ErPtSb (F-43m), holes | r²SCAN+SOC (remark: The undoped crystal's own electrons and holes change the coefficient by 10 μV/K or more up to 10¹⁸ per cm³ at 300 K, up to 10¹⁹ at 600 K and up to 10¹⁹ at 900 K, and the second set's often at heavier doping and lower temperature too. Those values hang on the gap, and on giving electrons and holes the same relaxation time. In the DFT code and without spin-orbit coupling, HSE06 gives these bands a gap of 0.67 eV) | Seebeck coefficient S at T = 900 K and doping concentration 1e+18 cm⁻³: 30 μV K⁻¹ | Seebeck coefficient S at T = 900 K and doping concentration 1e+19 cm⁻³: 154 μV K⁻¹ | Seebeck coefficient S at T = 900 K and doping concentration 1e+20 cm⁻³: 151 μV K⁻¹
nitratine (sodium nitrate), electrons | HSE06+SOC | Seebeck coefficient S at T = 900 K and doping concentration 1e+18 cm⁻³: -752 μV K⁻¹ | Seebeck coefficient S at T = 900 K and doping concentration 1e+19 cm⁻³: -554 μV K⁻¹ | Seebeck coefficient S at T = 900 K and doping concentration 1e+20 cm⁻³: -357 μV K⁻¹ | Seebeck coefficient S at T = 900 K and doping concentration 1e+21 cm⁻³: -168 μV K⁻¹
Sr4Ti5Si4O22 (C2/m), holes | HSE06+SOC (remark: The holes are so heavy that they may hop rather than move in bands, which the calculation assumes) | Seebeck coefficient S at T = 900 K and doping concentration 1e+18 cm⁻³: 766 μV K⁻¹ | Seebeck coefficient S at T = 900 K and doping concentration 1e+19 cm⁻³: 568 μV K⁻¹ | Seebeck coefficient S at T = 900 K and doping concentration 1e+20 cm⁻³: 369 μV K⁻¹ | Seebeck coefficient S at T = 900 K and doping concentration 1e+21 cm⁻³: 173 μV K⁻¹
diamond-cubic germanium (Fd-3m, No. 227), electrons | HSE06+SOC | Seebeck coefficient S at T = 900 K and doping concentration 1e+18 cm⁻³: -435 μV K⁻¹ | Seebeck coefficient S at T = 900 K and doping concentration 1e+19 cm⁻³: -380 μV K⁻¹ | Seebeck coefficient S at T = 900 K and doping concentration 1e+20 cm⁻³: -201 μV K⁻¹ | Seebeck coefficient S at T = 900 K and doping concentration 1e+21 cm⁻³: -94 μV K⁻¹
SrP (P-62m, No. 189), electrons | r²SCAN+SOC (remark: The undoped crystal's own electrons and holes change the coefficient by 10 μV/K or more up to 10¹⁸ per cm³ at 900 K, and the second set's often at heavier doping and lower temperature too. Those values hang on the gap, and on giving electrons and holes the same relaxation time. r2SCAN usually makes a gap too narrow. HSE06 gives these bands a gap of 1.12 eV) | Seebeck coefficient S at T = 900 K and doping concentration 1e+18 cm⁻³: -383 μV K⁻¹ | Seebeck coefficient S at T = 900 K and doping concentration 1e+19 cm⁻³: -411 μV K⁻¹ | Seebeck coefficient S at T = 900 K and doping concentration 1e+20 cm⁻³: -238 μV K⁻¹ | Seebeck coefficient S at T = 900 K and doping concentration 1e+21 cm⁻³: -128 μV K⁻¹
Sn₅CaTe₆ (C2/m, No. 12), holes | r²SCAN+SOC (remark: The undoped crystal's own electrons and holes change the coefficient by 10 μV/K or more up to 10¹⁸ per cm³ at 600 K and up to 10¹⁹ at 900 K, and the second set's often at heavier doping and lower temperature too. Those values hang on the gap, and on giving electrons and holes the same relaxation time. r2SCAN usually makes a gap too narrow. HSE06 gives these bands a gap of 0.51 eV) | Seebeck coefficient S at T = 900 K and doping concentration 1e+18 cm⁻³: 96 μV K⁻¹ | Seebeck coefficient S at T = 900 K and doping concentration 1e+19 cm⁻³: 311 μV K⁻¹ | Seebeck coefficient S at T = 900 K and doping concentration 1e+20 cm⁻³: 225 μV K⁻¹ | Seebeck coefficient S at T = 900 K and doping concentration 1e+21 cm⁻³: 89 μV K⁻¹
PdSrF₆ (R-3, No. 148), holes | HSE06+SOC (remark: The holes are so heavy that they may hop rather than move in bands, which the calculation assumes) | Seebeck coefficient S at T = 900 K and doping concentration 1e+18 cm⁻³: 880 μV K⁻¹ | Seebeck coefficient S at T = 900 K and doping concentration 1e+19 cm⁻³: 682 μV K⁻¹ | Seebeck coefficient S at T = 900 K and doping concentration 1e+20 cm⁻³: 483 μV K⁻¹ | Seebeck coefficient S at T = 900 K and doping concentration 1e+21 cm⁻³: 284 μV K⁻¹
SrRh₂P₄O₁₄ (P-1, No. 2), electrons | r²SCAN+SOC | Seebeck coefficient S at T = 900 K and doping concentration 1e+18 cm⁻³: -761 μV K⁻¹ | Seebeck coefficient S at T = 900 K and doping concentration 1e+19 cm⁻³: -563 μV K⁻¹ | Seebeck coefficient S at T = 900 K and doping concentration 1e+20 cm⁻³: -365 μV K⁻¹ | Seebeck coefficient S at T = 900 K and doping concentration 1e+21 cm⁻³: -168 μV K⁻¹
C8H8O4Zn (P-1), electrons | r²SCAN+SOC | Seebeck coefficient S at T = 900 K and doping concentration 1e+18 cm⁻³: -662 μV K⁻¹ | Seebeck coefficient S at T = 900 K and doping concentration 1e+19 cm⁻³: -464 μV K⁻¹ | Seebeck coefficient S at T = 900 K and doping concentration 1e+20 cm⁻³: -266 μV K⁻¹ | Seebeck coefficient S at T = 900 K and doping concentration 1e+21 cm⁻³: -76 μV K⁻¹
CsAu2F7 (C2/c), electrons | HSE06+SOC | Seebeck coefficient S at T = 900 K and doping concentration 1e+18 cm⁻³: -788 μV K⁻¹ | Seebeck coefficient S at T = 900 K and doping concentration 1e+19 cm⁻³: -589 μV K⁻¹ | Seebeck coefficient S at T = 900 K and doping concentration 1e+20 cm⁻³: -390 μV K⁻¹ | Seebeck coefficient S at T = 900 K and doping concentration 1e+21 cm⁻³: -187 μV K⁻¹
Sc₃AsTe₃ (P2₁/m, No. 11), holes | r²SCAN+SOC (remark: The undoped crystal's own electrons and holes change the coefficient by 10 μV/K or more up to 10²⁰ per cm³ at 300 K, up to 10²¹ at 600 K and up to 10²¹ at 900 K, and the second set's often at heavier doping and lower temperature too. Those values, of which some even have their sign reversed, hang on the overlap, and on giving electrons and holes the same relaxation time. r2SCAN can close a real gap) | Seebeck coefficient S at T = 900 K and doping concentration 1e+18 cm⁻³: -22 μV K⁻¹ | Seebeck coefficient S at T = 900 K and doping concentration 1e+19 cm⁻³: -22 μV K⁻¹ | Seebeck coefficient S at T = 900 K and doping concentration 1e+20 cm⁻³: -17 μV K⁻¹ | Seebeck coefficient S at T = 900 K and doping concentration 1e+21 cm⁻³: 14 μV K⁻¹
MoBaON₂ (C222₁, No. 20), electrons | HSE06+SOC | Seebeck coefficient S at T = 900 K and doping concentration 1e+18 cm⁻³: -657 μV K⁻¹ | Seebeck coefficient S at T = 900 K and doping concentration 1e+19 cm⁻³: -459 μV K⁻¹ | Seebeck coefficient S at T = 900 K and doping concentration 1e+20 cm⁻³: -266 μV K⁻¹ | Seebeck coefficient S at T = 900 K and doping concentration 1e+21 cm⁻³: -112 μV K⁻¹
SrGe2 (P-3m1), holes | r²SCAN+SOC (remark: The undoped crystal's own electrons and holes change the coefficient by 10 μV/K or more up to 10²⁰ per cm³ at 300 K, up to 10²⁰ at 600 K and up to 10²⁰ at 900 K, and the second set's often at heavier doping and lower temperature too. Those values, of which some even have their sign reversed, hang on the overlap, and on giving electrons and holes the same relaxation time. r2SCAN can close a real gap. HSE06 gives these bands no gap) | Seebeck coefficient S at T = 900 K and doping concentration 1e+18 cm⁻³: -41 μV K⁻¹ | Seebeck coefficient S at T = 900 K and doping concentration 1e+19 cm⁻³: -40 μV K⁻¹ | Seebeck coefficient S at T = 900 K and doping concentration 1e+20 cm⁻³: -29 μV K⁻¹ | Seebeck coefficient S at T = 900 K and doping concentration 1e+21 cm⁻³: 31 μV K⁻¹
RbLiCrO4 (P31c), electrons | r²SCAN+SOC (remark: The electrons are so heavy that they may hop rather than move in bands, which the calculation assumes) | Seebeck coefficient S at T = 900 K and doping concentration 1e+18 cm⁻³: -875 μV K⁻¹ | Seebeck coefficient S at T = 900 K and doping concentration 1e+19 cm⁻³: -676 μV K⁻¹ | Seebeck coefficient S at T = 900 K and doping concentration 1e+20 cm⁻³: -478 μV K⁻¹ | Seebeck coefficient S at T = 900 K and doping concentration 1e+21 cm⁻³: -278 μV K⁻¹
CaAgAs (P-62m), holes | HSE06+SOC | Seebeck coefficient S at T = 900 K and doping concentration 1e+18 cm⁻³: 25 μV K⁻¹ | Seebeck coefficient S at T = 900 K and doping concentration 1e+19 cm⁻³: 86 μV K⁻¹ | Seebeck coefficient S at T = 900 K and doping concentration 1e+20 cm⁻³: 88 μV K⁻¹
ordered Mg₀.₇₅Zn₀.₂₅O (Cmmm, No. 65), electrons | HSE06+SOC | Seebeck coefficient S at T = 900 K and doping concentration 1e+18 cm⁻³: -493 μV K⁻¹ | Seebeck coefficient S at T = 900 K and doping concentration 1e+19 cm⁻³: -298 μV K⁻¹ | Seebeck coefficient S at T = 900 K and doping concentration 1e+20 cm⁻³: -125 μV K⁻¹
IrBr3 (C2/m), holes | HSE06+SOC | Seebeck coefficient S at T = 900 K and doping concentration 1e+18 cm⁻³: 797 μV K⁻¹ | Seebeck coefficient S at T = 900 K and doping concentration 1e+19 cm⁻³: 598 μV K⁻¹ | Seebeck coefficient S at T = 900 K and doping concentration 1e+20 cm⁻³: 400 μV K⁻¹ | Seebeck coefficient S at T = 900 K and doping concentration 1e+21 cm⁻³: 200 μV K⁻¹
Zn₂Cu₂Ca₃As₄ (P-3m1, No. 164), electrons | HSE06+SOC | Seebeck coefficient S at T = 900 K and doping concentration 1e+18 cm⁻³: -38 μV K⁻¹ | Seebeck coefficient S at T = 900 K and doping concentration 1e+19 cm⁻³: -447 μV K⁻¹ | Seebeck coefficient S at T = 900 K and doping concentration 1e+20 cm⁻³: -316 μV K⁻¹ | Seebeck coefficient S at T = 900 K and doping concentration 1e+21 cm⁻³: -145 μV K⁻¹
ordered Mg₀.₅Zn₀.₅Se (Pmc2₁, No. 26), holes | HSE06+SOC | Seebeck coefficient S at T = 900 K and doping concentration 1e+18 cm⁻³: 697 μV K⁻¹ | Seebeck coefficient S at T = 900 K and doping concentration 1e+19 cm⁻³: 499 μV K⁻¹ | Seebeck coefficient S at T = 900 K and doping concentration 1e+20 cm⁻³: 303 μV K⁻¹ | Seebeck coefficient S at T = 900 K and doping concentration 1e+21 cm⁻³: 132 μV K⁻¹
ordered Mg₀.₂Cd₀.₈Se (I-4, No. 82), holes | HSE06+SOC | Seebeck coefficient S at T = 900 K and doping concentration 1e+18 cm⁻³: 684 μV K⁻¹ | Seebeck coefficient S at T = 900 K and doping concentration 1e+19 cm⁻³: 486 μV K⁻¹ | Seebeck coefficient S at T = 900 K and doping concentration 1e+20 cm⁻³: 293 μV K⁻¹ | Seebeck coefficient S at T = 900 K and doping concentration 1e+21 cm⁻³: 127 μV K⁻¹
BaV₂O₆ (barium metavanadate) (P-31m, No. 162), electrons | HSE06+SOC | Seebeck coefficient S at T = 900 K and doping concentration 1e+18 cm⁻³: -778 μV K⁻¹ | Seebeck coefficient S at T = 900 K and doping concentration 1e+19 cm⁻³: -580 μV K⁻¹ | Seebeck coefficient S at T = 900 K and doping concentration 1e+20 cm⁻³: -381 μV K⁻¹ | Seebeck coefficient S at T = 900 K and doping concentration 1e+21 cm⁻³: -184 μV K⁻¹
ordered ZnSe₀.₈S₀.₂ (P3m1, No. 156), electrons | r²SCAN+SOC | Seebeck coefficient S at T = 900 K and doping concentration 1e+18 cm⁻³: -388 μV K⁻¹ | Seebeck coefficient S at T = 900 K and doping concentration 1e+19 cm⁻³: -199 μV K⁻¹ | Seebeck coefficient S at T = 900 K and doping concentration 1e+20 cm⁻³: -76 μV K⁻¹
PbMgLi₂ (Fm-3m, No. 225), holes | r²SCAN+SOC (remark: The undoped crystal's own electrons and holes change the coefficient by 10 μV/K or more up to 10²¹ per cm³ at 300 K, up to 10²¹ at 600 K and up to 10²¹ at 900 K, and the second set's often at heavier doping and lower temperature too. Those values hang on the overlap, and on giving electrons and holes the same relaxation time. r2SCAN can close a real gap. HSE06 gives these bands no gap) | Seebeck coefficient S at T = 900 K and doping concentration 1e+18 cm⁻³: 4 μV K⁻¹ | Seebeck coefficient S at T = 900 K and doping concentration 1e+19 cm⁻³: 4 μV K⁻¹ | Seebeck coefficient S at T = 900 K and doping concentration 1e+20 cm⁻³: 4 μV K⁻¹ | Seebeck coefficient S at T = 900 K and doping concentration 1e+21 cm⁻³: 4 μV K⁻¹
VTaCu₆S₈ (P-4m2, No. 115), electrons | HSE06+SOC | Seebeck coefficient S at T = 900 K and doping concentration 1e+18 cm⁻³: -745 μV K⁻¹ | Seebeck coefficient S at T = 900 K and doping concentration 1e+19 cm⁻³: -547 μV K⁻¹ | Seebeck coefficient S at T = 900 K and doping concentration 1e+20 cm⁻³: -350 μV K⁻¹ | Seebeck coefficient S at T = 900 K and doping concentration 1e+21 cm⁻³: -165 μV K⁻¹
In4B6O15 (R3), electrons | r²SCAN+SOC | Seebeck coefficient S at T = 900 K and doping concentration 1e+18 cm⁻³: -560 μV K⁻¹ | Seebeck coefficient S at T = 900 K and doping concentration 1e+19 cm⁻³: -362 μV K⁻¹ | Seebeck coefficient S at T = 900 K and doping concentration 1e+20 cm⁻³: -177 μV K⁻¹
TiBa₂Se₂S₂ (I4/mmm, No. 139), holes | HSE06+SOC | Seebeck coefficient S at T = 900 K and doping concentration 1e+18 cm⁻³: -123 μV K⁻¹ | Seebeck coefficient S at T = 900 K and doping concentration 1e+19 cm⁻³: 7 μV K⁻¹ | Seebeck coefficient S at T = 900 K and doping concentration 1e+20 cm⁻³: 261 μV K⁻¹ | Seebeck coefficient S at T = 900 K and doping concentration 1e+21 cm⁻³: 149 μV K⁻¹
VAgOF₄ (P2₁/c, No. 14), electrons | HSE06+SOC (remark: The electrons are so heavy that they may hop rather than move in bands, which the calculation assumes) | Seebeck coefficient S at T = 900 K and doping concentration 1e+18 cm⁻³: -865 μV K⁻¹ | Seebeck coefficient S at T = 900 K and doping concentration 1e+19 cm⁻³: -667 μV K⁻¹ | Seebeck coefficient S at T = 900 K and doping concentration 1e+20 cm⁻³: -468 μV K⁻¹ | Seebeck coefficient S at T = 900 K and doping concentration 1e+21 cm⁻³: -266 μV K⁻¹
Ag3CrO4Cl (P4/nmm), electrons | HSE06+SOC | Seebeck coefficient S at T = 900 K and doping concentration 1e+18 cm⁻³: -766 μV K⁻¹ | Seebeck coefficient S at T = 900 K and doping concentration 1e+19 cm⁻³: -568 μV K⁻¹ | Seebeck coefficient S at T = 900 K and doping concentration 1e+20 cm⁻³: -370 μV K⁻¹ | Seebeck coefficient S at T = 900 K and doping concentration 1e+21 cm⁻³: -181 μV K⁻¹
ScCuCaSeS₂ (Cmcm, No. 63), electrons | r²SCAN+SOC (remark: The undoped crystal's own electrons and holes change the coefficient by 10 μV/K or more up to 10¹⁸ per cm³ at 900 K, and the second set's often at heavier doping and lower temperature too. Those values hang on the gap, and on giving electrons and holes the same relaxation time. r2SCAN usually makes a gap too narrow. HSE06 gives these bands a gap of 1.64 eV) | Seebeck coefficient S at T = 900 K and doping concentration 1e+18 cm⁻³: -508 μV K⁻¹ | Seebeck coefficient S at T = 900 K and doping concentration 1e+19 cm⁻³: -476 μV K⁻¹ | Seebeck coefficient S at T = 900 K and doping concentration 1e+20 cm⁻³: -284 μV K⁻¹ | Seebeck coefficient S at T = 900 K and doping concentration 1e+21 cm⁻³: -114 μV K⁻¹
ordered Ga₀.₂₅Al₀.₇₅N (Pmn2₁, No. 31), electrons | HSE06+SOC | Seebeck coefficient S at T = 900 K and doping concentration 1e+18 cm⁻³: -480 μV K⁻¹ | Seebeck coefficient S at T = 900 K and doping concentration 1e+19 cm⁻³: -285 μV K⁻¹ | Seebeck coefficient S at T = 900 K and doping concentration 1e+20 cm⁻³: -116 μV K⁻¹
Ge2P2S6 (Pc), electrons | HSE06+SOC | Seebeck coefficient S at T = 900 K and doping concentration 1e+18 cm⁻³: -664 μV K⁻¹ | Seebeck coefficient S at T = 900 K and doping concentration 1e+19 cm⁻³: -466 μV K⁻¹ | Seebeck coefficient S at T = 900 K and doping concentration 1e+20 cm⁻³: -270 μV K⁻¹ | Seebeck coefficient S at T = 900 K and doping concentration 1e+21 cm⁻³: -98 μV K⁻¹
CoPSe (cobalt phosphoselenide) (P2₁/c, No. 14), holes | r²SCAN+SOC (remark: The undoped crystal's own electrons and holes change the coefficient by 10 μV/K or more up to 10¹⁹ per cm³ at 600 K and up to 10²⁰ at 900 K, and the second set's often at heavier doping and lower temperature too. Those values hang on the gap, and on giving electrons and holes the same relaxation time. r2SCAN usually makes a gap too narrow. HSE06 gives these bands a gap of 0.92 eV) | Seebeck coefficient S at T = 900 K and doping concentration 1e+18 cm⁻³: 98 μV K⁻¹ | Seebeck coefficient S at T = 900 K and doping concentration 1e+19 cm⁻³: 129 μV K⁻¹ | Seebeck coefficient S at T = 900 K and doping concentration 1e+20 cm⁻³: 184 μV K⁻¹ | Seebeck coefficient S at T = 900 K and doping concentration 1e+21 cm⁻³: 69 μV K⁻¹